Simulation summary

am-SiO2 with 4.1 F per nm² of surface, etch step (*O)2SiF2 + F(g) → (*O)SiF3 + *O• (F• breaking the Si-O back bond, from the Si side), at a site where one Si atom starts bonded to F at 1.56, F at 1.58, O at 1.60, O at 1.61 Å, 1.45 nm² cell
functional: HSE06-D3(BJ)//r²SCAN+rVV10
remark: this method missed its lab check on barriers; one patch of a glass that a learned potential made; one site of one small amorphous model; semilocal DFT tends to lower or remove radicals' barriers; the surface is metastable, as it has a lower form
activation barrier (from the adsorbed state): 0.18 eV
transition-state energy (relative to the separated reactants): 0.02 eV
reverse barrier: 0.35 eV
overall barrier (largest rise from any state to a later one): 0.18 eV

H/Si(100)-(2×1) with one H at each end of every dimer, reaction Si-H* + BCl3 → Si-Cl* + BHCl2 (ligand's swap with surface hydrogen), 1.18 nm² cell
functional: HSE06-D3(BJ)//r²SCAN+rVV10 with a CCSD(T) cluster correction
remark: not checked against measurements
activation barrier (from the adsorbed state): 0.74 eV
transition-state energy (relative to the separated reactants): 0.41 eV
reverse barrier (from the adsorbed products): 0.81 eV
overall barrier (largest rise from any state to a later one, desorption included): 0.74 eV